Simulation summary

1. Zr8C4N (space group P-4m2, tetragonal): r²SCAN crystal density 6.385 g/cm3, ⟨d_NN⟩ 2.287 Å, lattice parameter along the a axis 4.645 Å, cell length c 9.543 Å, mean distance d_avg of the 6 nearest atoms from the N site 2.360 Å
2. Cd2HgTe3 (space group Cm, monoclinic), lattice fixed to that of HgZn2Te3: PET-OMAD-S (machine-learned potential) ν (Hill average) 0.376, aggregate compressional wave velocity V_P 2.684 km/s, speed of sound (shear waves, polycrystal) 1.198 km/s, Debye temperature (elastic) 129.5 K
3. Cr2OSBr2 (space group Pmmn, orthorhombic), external pressure of 1 GPa: HSE06 largest local magnetic moment (spin contribution) 3.055 μB
4. MoZr2Ge2 (space group P4/mbm, tetragonal): r2SCAN+D3(BJ)-ATM DOS within ~0.2 eV of E_F 0.304 states/eV per atom
5. rutile (TiO2): optB86b-vdW calculated smallest valence-to-conduction band gap at the same k-point 1.831 eV; vs measured: smallest direct gap = 3.2 eV (rutile)
6. GaCo5C2 (space group Immm, orthorhombic): PBEsol+DMFT largest long-lived d-shell local moment in the paramagnetic state 0.485 μB, instantaneous d-shell moment (maximum over sites) 1.522 μB, quasiparticle mass renormalization 1.544
7. Co2Ru2MoNb (space group Cm, monoclinic), biaxial ε_∥ = -1.5%, (001) plane: r²SCAN lattice parameter along the a axis 5.312 Å, b lattice parameter 8.397 Å, cell length c 7.206 Å, crystal density 10.70 g/cm3, ⟨d_NN⟩ 2.559 Å, minimum first-shell coordination distance d_min of Nb 2.561 Å
8. Pb4La3 (space group Immm, orthorhombic): SOGGA (remark: doubtful: it includes the strain energy of another functional's geometry) E_f -0.46 eV per atom; vs measured: Pb4La3 (phase not stated): formation enthalpy = -448.1 kJ/mol (direct isoperibol calorimetry)
9. Nb2Y5O12 (space group C2/m, monoclinic), biaxial ε_∥ = -1%, (001) plane: r²SCAN atomic volume 13.2 Å^3/atom
10. Fe2CuAuO4 (space group P-6m2, hexagonal): r²SCAN lattice parameter along the a axis 3.031 Å, cell length c 11.92 Å, crystal density 7.637 g/cm3, ⟨d_NN⟩ 1.959 Å, minimum first-shell coordination distance d_min of Au 2.055 Å, longest Au bond length in the first coordination shell 2.055 Å
11. ordered NbS0.5Se0.5Te (space group P3m1, trigonal): r2SCAN+D3(BJ) DOS within ~0.2 eV of E_F 0.907 states/eV per atom, C11 133.5 GPa, C12 38.49 GPa, C13 16.36 GPa, C33 45.74 GPa, C44 -11.00 GPa
12. ZnCaGe (space group P6_3/mmc, hexagonal): r2SCAN+D3(BJ) DOS within ~0.2 eV of E_F 0.185 states/eV per atom